Simulation summary

- atomic N adsorbed on Ru(0001) precovered with 1.3 dmbd per nm², 1.59 nm² cell, dmbd: 2,3-dimethylbutadiene: r2SCAN+rVV10//rev-vdW-DF2 (remark: the same calculation in rev-vdW-DF2 missed its lab check on clean surfaces) energy of formation from NH3(g) and H2(g) -0.42 eV
- amorphous In-Ga-Zn oxide (In:Ga:Zn = 4:1:1), O atom (bonded to 3 In and 1 Zn; 3.84 Å from the defect) at interstitial H (charge +1; as a hydroxyl; nearest metals In at 2.5 Å, Zn at 2.5 Å, In at 2.6 Å, In at 2.8 Å and In at 3.0 Å): r²SCAN (remark: such values missed their lab check; a learned potential made the glass; the sign means little, as η is near 1) ¹⁷O quadrupolar coupling constant C_Q 2.53 MHz, EFG asymmetry parameter η 0.98
- slab model of the orthorhombic Pca21 HfO2 (101) surface (free-standing, 8 cation layers), polarization along c, chlorine substituted for oxygen 2:1 on both surfaces, 1 O replaced per surface per 36 Å² cell: r2SCAN+rVV10 (remark: not checked against measurements; it may have no barrier to the lower form; only metastable) mean d(M–O_3c) at the P⁺ surface 2.06 Å, average Bader charge of 3-fold coordinated O on the positive polar surface -1.31 e
- reaction Sc(cyclo[CCHCHCHCH])Cp2* → ScCp2* + cyclo[CCHCHCHCH]* on Sc/Si-terminated ScSi(010) (axes c < a < b): r2SCAN+rVV10//rev-vdW-DF2 (remark: the same calculation in rev-vdW-DF2 missed its lab check; an adsorbate's ring lies on the surface, and has nearly left its metal; the saddle has no imaginary mode on a rigid slab; the barrier may be too low, as DFT didn't follow the whole path) forward activation barrier from the adsorbed reactant 0.95 eV
- TiCl4* → TiCl3* + Cl* on Al3Ti(110), Al-terminated, 7.1 CH3 nm⁻² precoverage, 1.4 nm² surface supercell: harmonic transition-state theory on optB88-vdW//rev-vdW-DF2 (remark: the same calculation in rev-vdW-DF2 missed its lab check on clean surfaces' barriers; the layer has a lower arrangement that the search missed; the surface itself rearranges; the layer rearranges into a higher form than its reference, and a lower one may exist; the search may have missed a lower arrangement of the layer; the layer is metastable; getting through the layer probably has a higher barrier; only an estimate, as no saddle converged; may be too fast, as any rise to the separated fragments isn't counted) lg(k_fwd/s⁻¹) at 200 °C 6.7, lg(k_fwd/s⁻¹) at 300 °C 7.4, lg(k_fwd/s⁻¹) at 400 °C 7.9, log10 of the probability of reaction per impinging gas molecule at 300 °C, provided the layer does not block it -4.6
- interfacial V in the Cu(111)/Ta-TaN(0001) coincidence interface (Ta-terminated TaN, WC structure type), 1 solute per 0.66 nm², 4:3 surface unit cell match, twist angle 30°, TaN strain -0.6% and -0.6%: PBEsol (remark: the same calculation in r2SCAN missed its lab check; an idealized interface, with no sites tried inside the TaN; the conductor would break within itself first) Rice-Wang change in work of separation per solute atom, solute on the TaN fracture surface (negative if embrittling) 0.57 eV
- intact Si–O bond near the interface between SiO2 and Si(001), 0.7 Å into the amorphous SiO2 from interface 1, total charge 0, reaction: among the atoms of Si-O + HF, a step that breaks F-H and forms Si-F and O-H: HISS + transition-state theory with a kT/h prefactor (remark: one path at one site in one model; a more direct path may be much lower; the reactants have a lower arrangement; not checked against measurements) common logarithm of the forward rate coefficient in s⁻¹, with zero-point correction, at 125 °C 1.6, common logarithm of the forward rate coefficient in s⁻¹, with zero-point correction, at 400 °C 6.5
- Ga interstitial near the amorphous HfO2/amorphous InGaZn4O7 interface, d = 0.1 Å from interface 2 into a-HfO2, bonding: 5 O (q = +3), 5 O (q = +1): HISS (remark: one site in one model; shallow levels aren't counted) lowest-formation-energy charge state across the whole amorphous InGaZn4O7 band gap 3 e
- vacuum-separated Hf0.5Zr0.5O2 (101) slab containing 6 cation planes and constructed from the tetragonal structure (space group P42/nmc), indexed on a 3.6 × 3.6 × 5.2 Å cell, Hf and Zr in alternate planes, 1×2 cell, bare, doped with 1 Si for Hf per 90 Å² cell, dopants in the second cation layer at the face with the lower vacuum level before doping: PBEsol on r2SCAN+rVV10 geometries (remark: the same calculation in r2SCAN+rVV10 missed its lab check) segregation energy relative to the film center (negative = favorable) -0.102 eV per Si
- α-Al2O3 (R-3c), C on O's site next to Y on Al's site, charge +1, spin 1/2, about C1 symmetry, nucleus: C with 1 O at 1.54 Å, 3 Al at 1.98 to 2.10 Å and 1 Y at 2.49 Å, part of the defect and with the most spin: r2SCAN on HSE06 geometries (remark: a lower, rearranged state exists) Voronoi spin population of the atom 0.695 electrons
- the reaction 5 Ti(N(CH3)2)4(g) + 3 Si2H6(g) → Ti5Si3(s) + 20 CH3NCH2(g) + 13 H2(g) + 3 SiH4(g): RPBE//rev-vdW-DF2 (remark: this method missed its lab check, putting depositions too far uphill) ΔEel for the reaction 21.33 eV, Gibbs free energy change at 200 °C for gaseous reactants and products each at 1 bar -0.37 eV, Gibbs free energy change at 300 °C for gaseous reactants and products each at 1 bar -4.16 eV, Gibbs free energy change at 400 °C for gaseous reactants and products each at 1 bar -7.97 eV
- Hf adatom on Ag(100): transition-state theory on r2SCAN+rVV10 (remark: this method missed its lab check on barriers) jump rate per path along the easiest diffusion direction at 25 °C 0.85 s⁻¹, jump rate per path along the easiest diffusion direction at 100 °C 260 s⁻¹, jump rate per path along the easiest diffusion direction at 250 °C 180000 s⁻¹, jump rate per path along the easiest diffusion direction at 400 °C 6.7e+06 s⁻¹
- amorphous mixed oxide of indium, gallium and zinc in the atomic proportions 5:1:6, O atom (bonded to 3 In and 1 Zn at 2.05 to 2.24 Å), defect-free, melt-quenched sample 6: HSE06 on r2SCAN geometries (remark: such values missed their lab check; a learned potential made the glass) ¹⁷O quadrupolar coupling constant C_Q 2.48 MHz
- atomic Cl adsorbed on Al/Co-terminated CoAl(110) precovered with 17.6 Co per nm², 0.91 nm² cell: rev-vdW-DF2 adsorbate net charge from Bader charge analysis -0.51 e, adsorbate-induced work function change -0.08 eV, harmonic ν_max of the adsorbate 234 cm-1
- P_Rh at the Σ3 (111)[1-10] STGB in CsCl-type RhAl, 0.61 nm² per solute atom: r²SCAN (remark: not checked against measurements; the fracture surfaces are metastable) ΔW_sep per solute atom (Rice-Wang), solute at the most stable site of either fracture surface, negative for embrittlement -1.87 eV, ΔW_sep (solute at its lowest-energy fracture-surface site) -0.49 J/m²
- reaction IrCl(CO)3* → IrCl(CO)2* + CO* on Al/Ir-terminated IrAl(110) precovered with 5.9 Cl per nm², 1.02 nm² surface supercell: rev-vdW-DF2 (remark: this method missed its lab check on clean surfaces' barriers; the layer rearranges into a higher form than its reference, and a lower one may exist; an adsorbed state may be short-lived; the surface itself rearranges; further bonds break past the saddle) forward activation barrier from the adsorbed reactant 0.44 eV